Simulation summary

formula & symmetry & system & method & remark & elastic strain energy [meV per atom] & average in-plane normal stress (+ tensile, − compressive) [GPa] \\
\hline
Ni$_{2}$FeMn & No. 47 & (001)-plane biaxial strain: +2.4% & MEAM (force field) & not the ground state & 12.02 & 6.748 \\